| crystal | space group | system | theory | remark | result |
|---|---|---|---|---|---|
| rhombohedral Pb3Si5Ge8 | R3m | - | LDA | - | D(E) averaged from about 0.4 eV below to about 0.4 eV above EF 0.147 states/eV per atom |
| tetragonal Mg2NbAu3 intermetallic | P4/mmm | - | r²SCAN | - | D(E) averaged from about 0.4 eV below to about 0.4 eV above EF 0.424 states/eV per atom; largest normal-mode wavenumber at the simulation cell's Brillouin-zone center 296.6 1/cm |
| orthorhombic Ti6CuRu2Zn3 intermetallic | Cmmm | - | AM05 | - | D(E) averaged from about 0.4 eV below to about 0.4 eV above EF 0.743 states/eV per atom |
| tetragonal La2Sc4InGa5 intermetallic | I4/mmm | - | vdW-DF-cx | - | D(E) averaged from about 0.4 eV below to about 0.4 eV above EF 0.628 states/eV per atom |
| trigonal HfFe5S6 (hafnium iron sulfide) | P-31m | - | optPBE-vdW | not the ground state | D(E) averaged from about 0.4 eV below to about 0.4 eV above EF 0.893 states/eV per atom; spin polarization P close to the Fermi level -30.29 %; largest atomic spin magnetic moment 2.722 Bohr magnetons |
| Ge3Bi2S6 | R3m | - | HISS | - | D(E) averaged from about 0.4 eV below to about 0.4 eV above EF 0.132 states/eV per atom |
| trigonal CTi2 | P-3m1 | - | PBEsol | - | D(E) averaged from about 0.4 eV below to about 0.4 eV above EF 0.851 states/eV per atom; direction-averaged Drude plasma frequency 3.323 eV; free-carrier plasma energy in the ab plane 3.691 eV; ωp ∥ c 2.426 eV; orientationally averaged ρλ figure of merit 14.72 10⁻¹⁶ Ω m²; (ρλ)_ab 11.94 10⁻¹⁶ Ω m² |
| hexagonal WZrC2 (tungsten zirconium carbide) | P-6 | - | HSE06 | - | D(E) averaged from about 0.4 eV below to about 0.4 eV above EF 0.327 states/eV per atom |
| tetragonal W8AlC3 (tungsten aluminum carbide) | P422 | - | MS2 | - | D(E) averaged from about 0.4 eV below to about 0.4 eV above EF 0.506 states/eV per atom |
| tetragonal MnFeZnAl3 intermetallic | I4/mmm | constrained to the MnFeAgAl3 lattice | PBEsol | - | D(E) averaged from about 0.4 eV below to about 0.4 eV above EF 0.763 states/eV per atom; spin polarization P close to the Fermi level -48.34 %; largest atomic spin magnetic moment 1.959 Bohr magnetons |
| orthorhombic TaMo3 intermetallic | Immm | - | HSE12s | - | D(E) averaged from about 0.4 eV below to about 0.4 eV above EF 0.415 states/eV per atom |
| trigonal ordered TaSe0.75S1.25 | P3m1 | - | rVV10 | - | D(E) averaged from about 0.4 eV below to about 0.4 eV above EF 0.500 states/eV per atom; G_VRH 28.83 GPa; aggregate Young's modulus Y (VRH) 71.32 GPa; elastic stiffness coefficient c11 144.5 GPa; elastic stiffness coefficient c12 29.71 GPa; elastic stiffness coefficient c13 15.23 GPa |
| orthorhombic ZrTi2Co6Ge3 (zirconium titanium cobalt germanide) | Immm | - | r²SCAN | - | D(E) averaged from about 0.4 eV below to about 0.4 eV above EF 0.214 states/eV per atom; spin polarization P close to the Fermi level 89.50 %; largest normal-mode wavenumber at the simulation cell's Brillouin-zone center 289.4 1/cm; largest atomic spin magnetic moment 1.202 Bohr magnetons; E_mix (ref. TiCo2Ge and ZrCo2Ge, both Fm-3m) 10.59 meV/atom |
| NiRu3Cu8 | P-3m1 | - | LDA | - | D(E) averaged from about 0.4 eV below to about 0.4 eV above EF 0.745 states/eV per atom |
| ZrSi | Cmcm | - | r²SCAN | - | D(E) averaged from about 0.4 eV below to about 0.4 eV above EF 0.370 states/eV per atom |
| orthorhombic LaAg2Au2 intermetallic | Immm | - | mBEEF | - | D(E) averaged from about 0.4 eV below to about 0.4 eV above EF 0.412 states/eV per atom |
| orthorhombic Ta3Fe3Ni3AlGa2 | Imm2 | - | r²SCAN | - | D(E) averaged from about 0.4 eV below to about 0.4 eV above EF 0.315 states/eV per atom; spin polarization P close to the Fermi level 34.48 %; largest atomic spin magnetic moment 1.492 Bohr magnetons; E_mix (ref. TaFeNiAl and TaFeNiGa, both F-43m) -0.704 meV/atom |
| orthorhombic W3S8O | Cmmm | pressurized to 2 GPa | r²SCAN | - | D(E) averaged from about 0.4 eV below to about 0.4 eV above EF 0.471 states/eV per atom |
| orthorhombic Hf2TiV3In2C2 | Fmmm | - | r2SCAN+SOC | - | D(E) averaged from about 0.4 eV below to about 0.4 eV above EF 0.724 states/eV per atom |
| orthorhombic Ta2Ru3 intermetallic | Fmmm | - | HSEsol+SOC | - | D(E) averaged from about 0.4 eV below to about 0.4 eV above EF 0.396 states/eV per atom |
| Ga5Sb3N6As2 | P3m1 | on the lattice of Ga5Al3N6As2 | WC | - | D(E) averaged from about 0.4 eV below to about 0.4 eV above EF 0.181 states/eV per atom |
| cubic ZnIn2Se4 (zinc indium selenide) | Fd-3m | - | LDA | - | D(E) averaged from about 0.4 eV below to about 0.4 eV above EF 0.282 states/eV per atom |
| tetragonal Ti3MoCu2 intermetallic | P4/mmm | - | MS-B86bl | - | D(E) averaged from about 0.4 eV below to about 0.4 eV above EF 1.083 states/eV per atom |
| LuScIn2 | P4/mmm | - | WC | - | D(E) averaged from about 0.4 eV below to about 0.4 eV above EF 0.826 states/eV per atom |